Computed values

When MoTaN2 in P-3m1 is calculated with rev-vdW-DF2, the density of states within about 0.2 eV of the Fermi level is 0.390 states/eV per atom and the mean Fermi velocity is 6.201 10⁵ m/s.
When the (10-10) surface of ZrTi2N3 in P-3m1 (8.0 Å film) is calculated with DFT-PBE, the density of states within about 0.2 eV of the Fermi level is 0.542 states/eV per atom.